Computed values

WMoS2Te2, 2D sheet by r2SCAN meta-GGA (remark: doubtful) → IP 4.46 eV
WMoO6, 2D sheet, under an in-plane biaxial strain of -1.5% by DFT (PBEsol) (remark: doubtful) → IP 8.17 eV
TiS2, sheet, on the lattice of TiSe2 by HSE06 hybrid DFT → IP 6.64 eV
Al2TeSe, 2D sheet by PBE0@PBE (remark: doubtful) → IP 6.34 eV
SnGeHf2O6, sheet, +0.5% biaxial strain in its plane by r2SCAN meta-GGA (remark: doubtful) → IP 6.22 eV
InSbSTe2, 2D sheet by PBE+SOC (remark: doubtful) → IP 5.36 eV
Ga2TeSe, 2D sheet, uniaxial strain εyy = -1%, y in-plane and ⊥ shortest lattice vector by DFT (PBEsol) (remark: doubtful) → IP 5.32 eV
MoSSe, 2D sheet by r2SCAN meta-GGA (remark: doubtful) → IP 5.46 eV
GeSn2S3Se3, sheet by DFT (PBEsol) (remark: doubtful) → IP 6.18 eV
WMoS4, 2D sheet by DFT (PBE) → IP 5.84 eV
In2Sb2S3Te3, 2D sheet by SCAN (remark: doubtful) → IP 5.12 eV
MgP2SnS6, sheet by DFT (PBEsol) → IP 5.66 eV
Sn2SSe3, 2D sheet by DFT (PBEsol) (remark: doubtful) → IP 5.99 eV
CrGeTe3 (chromium germanium telluride), 2D sheet by DFT-LDA → IP 5.10 eV
MgO (magnesium oxide), 2D sheet by HSE06 hybrid DFT → IP 6.36 eV
HfSnS4, 2D sheet, at the lattice parameters of TiSnS4 by r2SCAN meta-GGA → IP 6.68 eV
Ge2BiSb3Te8, sheet, +0.75% biaxial strain in its plane by DFT (PBE) (remark: doubtful) → IP 4.61 eV
InSe, sheet, +1.6% uniaxial strain in its plane, at right angles to a shortest lattice vector, other dimensions held by DFT (PBE) → IP 5.90 eV
BN (boron nitride), 2D sheet by PBE0@PBE → IP 7.01 eV
W2Mo2S7Se, 2D sheet by HSE06 hybrid DFT (remark: doubtful) → IP 6.05 eV
SnCdSSe, 2D sheet, under an in-plane biaxial strain of +1.6% by DFT-LDA (remark: doubtful) → IP 4.86 eV
HfS3 (hafnium trisulfide), 2D sheet, at the lattice parameters of TiS3 by DFT-LDA → IP 5.50 eV
Mo3WS8, 2D sheet by DFT-LDA → IP 6.12 eV
Hf2PtSnS8, 2D sheet by DFT (PBEsol) → IP 6.27 eV
CaHCl (calcium hydride chloride), 2D sheet by PBE+SOC → IP 6.39 eV
Al3In2GaSe6Te3, 2D sheet by DFT (PBE) (remark: doubtful) → IP 5.27 eV
HfZrS4, 2D sheet, uniaxial strain εxx = +0.8%, x ∥ shortest lattice vector by HSE06@PBE → IP 6.88 eV
W2SSe3, 2D sheet, in-plane uniaxial ε = +3%, ⊥ shortest lattice translation, other dimensions kept constant by SCAN (remark: doubtful) → IP 5.37 eV
In2SeS, sheet by DFT (PBE) (remark: doubtful) → IP 6.04 eV
Sb3InSe2Te4, sheet by DFT-LDA (remark: doubtful) → IP 5.22 eV
WSSe, sheet, -1% biaxial strain in its plane by HSE06@PBE → IP 5.49 eV
PtO2 (platinum dioxide), 2D sheet by DFT (PBEsol) → IP 6.89 eV